How well do first-principles methods describe clinoenstatite (MgSiO3) (P21/c)?

### Thermal expansion at 300 K
| source | value | notes |
|---|---|---|
| measured | 8.9 10⁻⁶/K | clinoenstatite, 293 to 873 K |
| r2SCAN | 8.5 10⁻⁶/K | calculated |